Computed values

At the r²SCAN level, Cl₂Pd₃S₃Se [Cm] shows a theoretical minimum direct band gap of 0.98 eV.
According to r²SCAN, scandium titanium beryllium carbide (ScTi₂BeC₄) [Immm] has a shear modulus G of 163 GPa and an elastic modulus of 390 GPa.
At the HSE level, calcium lanthanum indium iodide (Ca₂La₂InI₅) [C2/m] shows a theoretical bandgap energy of 0.0 eV.
According to r²SCAN+U, manganese fluoride (Mn₃F₈) [C2/m] has an E_f of -2.8 eV per atom.
At the r²SCAN level, the Zr-Fe-Al compound Zr₂FeAl₃ [Pmna] shows a magnetic moment per atom of 0.0 μB/atom.
At the r²SCAN+U level, Fe₂GeMn₃O₈ [R3m] shows a magnetic moment per atom of 1.1 μB/atom.
According to r²SCAN, Ag2XeF6 [Cmce] has a magnetic moment per atom of 0.0 μB/atom.
At the r²SCAN level, B₂C₄SSi₃ [I-4m2] shows an E_f of -0.2 eV per atom.